| Compound | Space group | Method | Result |
|---|---|---|---|
| FrMn(HSO4)(SO4)·2H2O | P1 | r2SCAN+U | electrons per atom (filled shells, Mn 3d) 5.2; band centre from the valence band top (filled shells, Mn 3d) -1.83 eV; electrons per atom (filled shells, H 1s) 0.4; band centre from the valence band top (filled shells, H 1s) -8.27 eV; electrons per atom (filled shells, S 3p) 1.2; band centre from the valence band top (filled shells, S 3p) -7.14 eV |
| Rh1 Te5 Y6 | C2/m | r2SCAN+rVV10 | electrons per atom (filled shells, Y 4d) 2.1; band centre from the Fermi level (filled shells, Y 4d) -2.79 eV; electrons per atom (filled shells, Rh 4d) 8.2; band centre from the Fermi level (filled shells, Rh 4d) -2.80 eV; electrons per atom (filled shells, Te 5s) 1.7; band centre from the Fermi level (filled shells, Te 5s) -12.35 eV |
| Ge4 Hf1 Ni2 Ti1 | P4mm | r2SCAN meta-GGA | electrons per atom (filled shells, Hf 5d) 3.2; band centre from the Fermi level (filled shells, Hf 5d) -2.85 eV; electrons per atom (filled shells, Ti 3d) 3.0; band centre from the Fermi level (filled shells, Ti 3d) -1.94 eV; electrons per atom (filled shells, Ni 3d) 8.8; band centre from the Fermi level (filled shells, Ni 3d) -2.44 eV |
| In1 Mg1 N1 Y2 | P4/mmm | r2SCAN meta-GGA | electrons per atom (filled shells, N 2p) 4.4; band centre from the Fermi level (filled shells, N 2p) -3.81 eV |
| Fe1 La4 Mg1 | F-43m | r2SCAN meta-GGA | electrons per atom (filled shells, La 5d) 2.4; band centre from the Fermi level (filled shells, La 5d) -1.15 eV; electrons per atom (filled shells, La 4f) 0.1; band centre from the Fermi level (filled shells, La 4f) -0.85 eV; electrons per atom (filled shells, Fe 3d) 6.7; band centre from the Fermi level (filled shells, Fe 3d) -2.16 eV |
| Ge1 Pt2 Si1 Sr1 | P4/nmm | r2SCAN meta-GGA | electrons per atom (filled shells, Si 3p) 3.0; band centre from the Fermi level (filled shells, Si 3p) -3.71 eV |
| Cr1 Hf1 S6 Sc2 | R3 | r2SCAN meta-GGA | electrons per atom (filled shells, Sc 3d) 1.6; electrons per atom (filled shells, Cr 3d) 4.7; band centre from the valence band top (filled shells, Cr 3d) -2.31 eV; electrons per atom (filled shells, Hf 5d) 2.6; electrons per atom (filled shells, S 3p) 4.8; band centre from the valence band top (filled shells, S 3p) -3.72 eV |
| Chevrel phase MgMo6S8 | - | r2SCAN meta-GGA | electrons per atom (filled shells, Mo 4d) 5.2; band centre from the Fermi level (filled shells, Mo 4d) -2.67 eV; electrons per atom (filled shells, S 3p) 4.5; band centre from the Fermi level (filled shells, S 3p) -3.85 eV |
| Ca1 O8 S2 Sn1 | P-3m1 | r2SCAN meta-GGA | electrons per atom (filled shells, O 2p) 4.9; band centre from the valence band top (filled shells, O 2p) -3.45 eV |
| As2 Cs5 Pd1 | P6_3/mmc | r2SCAN+rVV10 | electrons per atom (filled shells, Cs 5p) 5.9; band centre from the Fermi level (filled shells, Cs 5p) -10.21 eV; electrons per atom (filled shells, Pd 4d) 9.4; band centre from the Fermi level (filled shells, Pd 4d) -2.20 eV; electrons per atom (filled shells, As 4s) 1.8; band centre from the Fermi level (filled shells, As 4s) -9.49 eV |
| Si3 Zr5 | I4/mcm | r2SCAN meta-GGA | electrons per atom (filled shells, Zr 4d) 3.1; band centre from the Fermi level (filled shells, Zr 4d) -1.62 eV; electrons per atom (filled shells, Si 3p) 3.0; band centre from the Fermi level (filled shells, Si 3p) -2.77 eV |
| Eu2 H7 Rh1 | C2/c | r2SCAN meta-GGA | electrons per atom (filled shells, H 1s) 1.1; band centre from the Fermi level (filled shells, H 1s) -5.06 eV |
| Ba6 Ga5 O1 | R-3c | r2SCAN meta-GGA | electrons per atom (filled shells, O 2p) 5.3; band centre from the Fermi level (filled shells, O 2p) -3.99 eV |
| Cu5 Pd6 Ta1 | Cmmm | r2SCAN meta-GGA | electrons per atom (filled shells, Ta 5d) 3.7; band centre from the Fermi level (filled shells, Ta 5d) -3.80 eV; electrons per atom (filled shells, Pd 4d) 9.3; band centre from the Fermi level (filled shells, Pd 4d) -3.34 eV; electrons per atom (filled shells, Cu 3d) 9.8; band centre from the Fermi level (filled shells, Cu 3d) -2.47 eV |
| C14H14CdN6O3S2 | C2/c | r2SCAN+rVV10 | electrons per atom (filled shells, Cd 4d) 10; band centre from the valence band top (filled shells, Cd 4d) -6.76 eV; electrons per atom (filled shells, C 2p) 2.6; band centre from the valence band top (filled shells, C 2p) -5.06 eV; electrons per atom (filled shells, O 2p) 4.8; band centre from the valence band top (filled shells, O 2p) -3.10 eV |
| Ge2 Hf3 Rh4 Si2 | Immm | r2SCAN meta-GGA | electrons per atom (filled shells, Ge 4p) 3.0; band centre from the Fermi level (filled shells, Ge 4p) -3.68 eV; electrons per atom (filled shells, Si 3p) 2.8; band centre from the Fermi level (filled shells, Si 3p) -4.30 eV |
| Sr2Mn2O4Te | Pnma | r2SCAN meta-GGA | electrons per atom (filled shells, Te 5p) 5.2; band centre from the valence band top (filled shells, Te 5p) -2.01 eV |
| Br4 Cu1 Na2 | C2/m | r2SCAN+U+rVV10 | electrons per atom (filled shells, Cu 3d) 9.5; band centre from the valence band top (filled shells, Cu 3d) -3.22 eV; electrons per atom (filled shells, Br 4p) 5.6; band centre from the valence band top (filled shells, Br 4p) -1.60 eV |
| Ba3Yb2MoO9 | P-3m1 | r2SCAN meta-GGA | electrons per atom (filled shells, Ba 5p) 5.9; band centre from the valence band top (filled shells, Ba 5p) -11.76 eV; electrons per atom (filled shells, Yb 5d) 1.3; band centre from the valence band top (filled shells, Yb 5d) -3.10 eV; electrons per atom (filled shells, Yb 4f) 13; band centre from the valence band top (filled shells, Yb 4f) -1.37 eV |
| Al1 Ga3 Ni4 | P4/mmm | r2SCAN meta-GGA | electrons per atom (filled shells, Ni 3d) 8.9; band centre from the Fermi level (filled shells, Ni 3d) -2.25 eV; electrons per atom (filled shells, Ga 4s) 1.1; band centre from the Fermi level (filled shells, Ga 4s) -7.90 eV; electrons per atom (filled shells, Ga 4p) 2.4; band centre from the Fermi level (filled shells, Ga 4p) -4.79 eV |
| Au3 Ga4 Ge1 Sr2 | P-4m2 | r2SCAN meta-GGA | electrons per atom (filled shells, Au 5d) 9.6; band centre from the Fermi level (filled shells, Au 5d) -5.13 eV; electrons per atom (filled shells, Ga 4s) 1.4; band centre from the Fermi level (filled shells, Ga 4s) -6.30 eV; electrons per atom (filled shells, Ga 4p) 2.4; band centre from the Fermi level (filled shells, Ga 4p) -3.12 eV |
| KHo(SO4)2·H2O | P21/c | r2SCAN meta-GGA | electrons per atom (filled shells, K 3p) 6.0; band centre from the valence band top (filled shells, K 3p) -10.83 eV; electrons per atom (filled shells, Ho 5d) 1.2; band centre from the valence band top (filled shells, Ho 5d) -4.12 eV; electrons per atom (filled shells, H 1s) 0.3; band centre from the valence band top (filled shells, H 1s) -6.85 eV |
| C16H10AgF6N4O2Sb | P-1 | r2SCAN+rVV10 | electrons per atom (filled shells, C 2p) 2.6; band centre from the valence band top (filled shells, C 2p) -5.05 eV; electrons per atom (filled shells, O 2p) 4.4; band centre from the valence band top (filled shells, O 2p) -4.42 eV; electrons per atom (filled shells, N 2p) 3.5; band centre from the valence band top (filled shells, N 2p) -4.08 eV |
| YScW2N6 | C2/c | r2SCAN meta-GGA | electrons per atom (filled shells, Y 4d) 1.3; band centre from the valence band top (filled shells, Y 4d) -2.61 eV; electrons per atom (filled shells, Sc 3d) 1.3; band centre from the valence band top (filled shells, Sc 3d) -2.32 eV; electrons per atom (filled shells, W 5d) 3.5; band centre from the valence band top (filled shells, W 5d) -3.73 eV |
| As4 Co1 Pd1 Sr2 | Amm2 | r2SCAN meta-GGA | electrons per atom (filled shells, Co 3d) 7.9; band centre from the Fermi level (filled shells, Co 3d) -1.98 eV; electrons per atom (filled shells, Pd 4d) 9.3; band centre from the Fermi level (filled shells, Pd 4d) -3.63 eV; electrons per atom (filled shells, As 4s) 1.7; band centre from the Fermi level (filled shells, As 4s) -11.15 eV |
| Fe1 Ir1 Sc1 Zr1 | F-43m | r2SCAN meta-GGA | electrons per atom (filled shells, Ir 5d) 8.0; band centre from the Fermi level (filled shells, Ir 5d) -3.24 eV |
| H2 O5 S1 | Pbca | r2SCAN+rVV10 | electrons per atom (filled shells, H 1s) 0.4; band centre from the valence band top (filled shells, H 1s) -7.60 eV; electrons per atom (filled shells, S 3p) 1.3; band centre from the valence band top (filled shells, S 3p) -6.11 eV; electrons per atom (filled shells, O 2p) 4.6; band centre from the valence band top (filled shells, O 2p) -3.11 eV |
| Au1 Cu2 Ni1 | I-4m2 | r2SCAN meta-GGA | electrons per atom (filled shells, Ni 3d) 9.0; band centre from the Fermi level (filled shells, Ni 3d) -1.11 eV; electrons per atom (filled shells, Cu 3d) 9.8; band centre from the Fermi level (filled shells, Cu 3d) -2.69 eV; electrons per atom (filled shells, Au 5d) 9.7; band centre from the Fermi level (filled shells, Au 5d) -5.14 eV |
| Ba2 Hf1 N4 Nb1 | P4mm | r2SCAN meta-GGA | electrons per atom (filled shells, Ba 5p) 5.9; band centre from the Fermi level (filled shells, Ba 5p) -14.45 eV; electrons per atom (filled shells, Hf 5d) 2.2; band centre from the Fermi level (filled shells, Hf 5d) -4.79 eV; electrons per atom (filled shells, Nb 4d) 3.2; band centre from the Fermi level (filled shells, Nb 4d) -5.26 eV |
| Hf1 La2 N4 Y1 | P2/m | r2SCAN meta-GGA | electrons per atom (filled shells, La 5d) 1.5; band centre from the Fermi level (filled shells, La 5d) -2.95 eV; electrons per atom (filled shells, La 4f) 0.2; band centre from the Fermi level (filled shells, La 4f) -2.54 eV; electrons per atom (filled shells, Y 4d) 1.4; band centre from the Fermi level (filled shells, Y 4d) -3.06 eV |
| Au1 Ga1 Zn3 | P2_1 | r2SCAN meta-GGA | electrons per atom (filled shells, Ga 4p) 3.2; band centre from the Fermi level (filled shells, Ga 4p) -3.93 eV |
| Cu1 Mn1 Se5 Sn2 | Cmc2_1 | r2SCAN meta-GGA | electrons per atom (filled shells, Sn 5p) 1.8; electrons per atom (filled shells, Se 4p) 4.6; band centre from the Fermi level (filled shells, Se 4p) -3.03 eV |